Calculated properties

PBEsol predicts that anti-site disordering in tetragonal MoSi2 (I4/mmm, tetragonal) (S = 0.90, where S = 1 is full order and S = 0 a random alloy, magnetic moments started ferromagnetic) (remark: relaxed without spin) has a r.m.s. atomic displacement √⟨u²⟩ relative to the lattice sites of 0.13 Å and a largest principal strain against the perfect crystal at equal volume, in any cell, uncertain by up to 2 points of 0.4 %.